Computed values

Q: What does r²SCAN ΔSCF give for an Al atom (bonded to 3 O at 1.79 to 1.91 Å and 2 Mo at 2.66 to 2.97 Å; 2.3 Å into the amorphous Al2O3 from the electrode's outer plane) in a stack of amorphous Al2O3 between Mo(110) electrodes (remark: atoms' shifts narrowly missed their lab check; one small model of the interface; the stack has a lower, rebuilt form; the shift's zero is unsure by a few tenths of an eV; the frozen core made Al's shifts 12% off in test molecules)?
A: The ΔBE(Al 2p) vs. the mean in amorphous Al2O3 at 3–5.5 Å from the metal is -1.70 eV.

Q: What does PBEsol give for the band of the O-H stretch of hydrogen-bonded OH bonded to Mo (one mode per cell) at the reacting site after the step O-MoOCl3* + H2O → O-MoOCl2(OH)* + HCl (earlier: MoOCl4 binds at O-H and loses Cl as HCl) on α-cristobalite SiO2(101) with 4.9 single silanols per nm² (1.6 nm² cell) (remark: not checked against measurements; the product may have lower forms; rough, from few k-points)?
A: The in-plane IR intensity per cell (x + y) is 3900 km/mol.

Task: estimate the ωB97M-V/SMD//B3LYP-D4 result for the aqueous cleavage of the Zn-Te bond of Zn(OH)(H2O)2-TeH (a cluster model of ZnTe) by H3PO4 (3 further explicit waters, etchant at 1 mol/L, a path on which the metal first binds the new group) (remark: this method missed its lab check; the metal has fewer neighbors than in many solids, so may react far more easily than its film; the metal may hold too few waters; ωB97M-V's barriers on metals are below measured ones).
Answer: Gibbs energy of activation at 25 °C taken as the largest increase from the reactants or any preceding minimum 44.8 kJ/mol and log10 k (Eyring, per bond, k in s⁻¹, 25 °C, 1 M etchant) 4.9

Task: estimate the HSE06 result for a Sr-for-Hf substitution paired with an O monovacancy (Sr_{Hf}–V_{O}) in ferroelectric orthorhombic hafnium oxide (most favourable atomic arrangement for each defect charge) (remark: the supercell may bias an open shell's anisotropy; not checked against measurements).
Answer: Fermi level above E_V at which the stable charge state changes between -1 and -2, for a hydrostatic volume change of -1.5% 4.943 eV, Fermi level above E_V at which the stable charge state changes between -1 and -2, for a hydrostatic volume change of +1.5% 4.876 eV, thermodynamic transition level ε(-1/-2) relative to the valence band maximum under -2% biaxial strain in the (001) plane 4.974 eV, thermodynamic transition level ε(-1/-2) relative to the valence band maximum under +2% biaxial strain in the (001) plane 4.833 eV, defect level E(-1/-2) − E_v, uniaxially stressed along [100] to -1% strain 4.894 eV and defect level E(-1/-2) − E_v, uniaxially stressed along [100] to +1% strain 4.919 eV

Task: estimate the RPBE//rev-vdW-DF2 result for SiI3CH2CHCH2(ads) → CH2CHCH2(ads) + SiI3(ads) on NiSi(010) (Ni–Si termination, axis order b < a < c) (remark: only an estimate, as no saddle converged).
Answer: E_TS − E_IS, with the adsorbed reactant as initial state 0.91 eV and transition-state energy relative to the gas-phase reactant 0.37 eV

Task: estimate the r²SCAN+rVV10 result for the band of the scissor of NH2 bonded to Al and Hf (one mode per cell) at the reacting site before the step N-H* + N-Hf(NH2)3* → (N)2Hf(NH2)2* + NH3 (earlier: HfCl4 binds at N-H and loses Cl as HCl, then NH3 replaces the grafted group's Cl with NH2, releasing HCl (three times)) on NH2/H-terminated AlN(10-10) (one NH2 on each surface Al, one H on each surface N) (0.9 nm² per periodic cell).
Answer: assigned motion's contribution to the vibrational band 72 %

Q: What does r²SCAN+rVV10 give for the reaction Si-H + NH3 → Si-NH2 + H2 of one molecule with one Si-H bond in a-Si:H with 10 at.% H (H12Si108 model) (for a typical Si–H bond of 1.5 Å, d(Si–H) = 1.50 Å and d(Si–Si) = 2.33, 2.35, 2.48 Å at the attacked Si, departing H coordinated to 1 Si) (remark: not checked against measurements; a learned potential made the glass; other bonds change too; some cells of the glass have a lower form; the molecule is no longer intact at the start)?
A: The pre-reaction complex (PRC) formation energy from the free gas molecule and the empty glass host is 0.62 eV.

Q: What does optB86b-vdW give for a bilayer of WSiGeN4 (N-Ge-N-W-N-Si-N from the bottom) on WSiGeN4 (N-Si-N-W-N-Ge-N from the bottom) midway between AbBcBbA BcCaCcB and AbBcBbA CaAbAaC stacking (site letters run upward through the stack, cations lowercase and anions uppercase) (remark: not checked against measurements)?
A: The E − E(AbBcBbA BcCaCcB) is 12.96 meV per unit cell and the interlayer spacing d (between the facing atomic planes) is 2.971 angstrom.